Simulation summary

## substitutional O at the W site 1.2 Å below the Si-terminated (112) surface of tetragonal WSi2, relaxed O position: off-site
RPBE on rescaled rev-vdW-DF2 geometries results
remark: the same calculation in rev-vdW-DF2 missed its lab check on pure metals; metastable, as the impurity lies lower away from the site
energy to replace one tungsten atom with oxygen, using gaseous H2O minus H2 as the source and solid tungsten as the sink: 2.08 eV
E_segr from a like site at 5.1 Å depth to this site (negative if exothermic): -1.53 eV

## Cl in place of one Si atom 3.5 Å below the Ni-terminated δ-Ni2Si(100) surface, axes b < a < c
rev-vdW-DF2 results
remark: this method missed its lab check on pure metals; the clean slab may be magnetic; metastable, as a structure with a displaced host atom lies lower
Cl-for-Si substitutional energy with μ(Cl) = E(HCl, gas) − ½E(H2, gas) and μ(Si) = E(solid Si) per atom: 3.95 eV

## Al-terminated NiAl(100) with one Ni atom 1.4 Å below the surface replaced by P
BEEF-vdW on rescaled rev-vdW-DF2 geometries results
remark: the same calculation in rev-vdW-DF2 missed its lab check on pure metals; the clean slab may be magnetic; metastable, as the impurity lies over 1 eV lower away from the site
reaction energy for substituting P for Ni, consuming PH3(g) and releasing 3/2 H2(g) and ferromagnetic Ni(s): 1.61 eV

## single Pd_Si defect in the first atomic layer of Ni/Si-terminated NiSi(111), c > a > b cell setting
RPBE on rescaled rev-vdW-DF2 geometries results
remark: the same calculation in rev-vdW-DF2 missed its lab check on pure metals
energy to replace one silicon atom with palladium using the elemental solids as reservoirs: 0.35 eV
E_segr from a like site at 4.9 Å depth to this site (negative if exothermic): -0.86 eV

## Al-terminated θ-CuAl2(001) with one Cu atom 3.5 Å below the surface replaced by Ta
r2SCAN+rVV10 on rescaled rev-vdW-DF2 geometries results
remark: the same calculation in rev-vdW-DF2 missed its lab check on pure metals; a whole plane shifted sideways, so it may depend on the slab's size
energy to replace one copper atom with tantalum using the elemental solids as reservoirs: 2.13 eV

## substitutional O impurity at a lattice site 2.3 Å beneath the (111) surface of Pd, relaxed O position: off-site
BEEF-vdW on rescaled rev-vdW-DF2 geometries results
remark: the same calculation in rev-vdW-DF2 missed its lab check on pure metals
energy to replace one palladium atom with oxygen, using gaseous H2O minus H2 as the source and solid palladium as the sink: 3.12 eV
E_segr from a like site at 4.5 Å depth to this site (negative if exothermic): -0.19 eV

## N in place of one Si atom 5.4 Å below the Si-terminated C49-TiSi2(021) surface, axes a < c < b, N relaxes off the site
BEEF-vdW on rescaled rev-vdW-DF2 geometries results
remark: the same calculation in rev-vdW-DF2 missed its lab check on pure metals; the real surface would probably be partly covered by its own adatoms
ΔE for host + NH3(g) → host with N in place of one Si + 3/2 H2(g) + Si(s): 2.54 eV

## arsenic replacing one host atom in the outermost plane of the platinum (111) surface
BEEF-vdW on rescaled rev-vdW-DF2 geometries results
remark: the same calculation in rev-vdW-DF2 missed its lab check on pure metals
ΔE for host + AsH3(g) → host with As in place of one Pt + 3/2 H2(g) + Pt(s): -1.55 eV
E_segr from a like site at 4.6 Å depth to this site (negative if exothermic): -0.69 eV

## Pt in place of one Si atom in the top plane of the Si-terminated hexagonal MoSi2(10-11) surface
BEEF-vdW on rescaled rev-vdW-DF2 geometries results
remark: the same calculation in rev-vdW-DF2 missed its lab check on pure metals
energy to replace one silicon atom with platinum using the elemental solids as reservoirs: 0.39 eV
E_segr from a like site at 4.5 Å depth to this site (negative if exothermic): -1.03 eV

## Cu in place of one Ru atom 0.8 Å below the stepped Ru(10-15) surface
r2SCAN+rVV10 on rescaled rev-vdW-DF2 geometries results
remark: the same calculation in rev-vdW-DF2 missed its lab check on pure metals
energy to replace one ruthenium atom with copper using the elemental solids as reservoirs: 0.20 eV
E_segr from a like site at 3.9 Å depth to this site (negative if exothermic): -0.63 eV

## Br in place of one Ta atom 4.2 Å below the Si-terminated TaSi2(10-12) surface, Br relaxes off the site
r2SCAN+rVV10 on rescaled rev-vdW-DF2 geometries results
remark: the same calculation in rev-vdW-DF2 missed its lab check on pure metals; a host atom moved far off its site
Br-for-Ta substitutional energy with μ(Br) = E(HBr, gas) − ½E(H2, gas) and μ(Ta) = E(solid Ta) per atom: 6.35 eV

## substitutional Sb at the Co site 0.1 Å below the Co/Si-terminated CoSi(100) surface, relaxed Sb position: off-site
r2SCAN+rVV10 on rescaled rev-vdW-DF2 geometries results
remark: the same calculation in rev-vdW-DF2 missed its lab check on pure metals; the slab may have a lower magnetic state; the clean slab may be magnetic; metastable, as the impurity lies lower away from the site
reaction energy for substituting Sb for Co, consuming SbH3(g) and releasing 3/2 H2(g) and ferromagnetic Co(s): -1.13 eV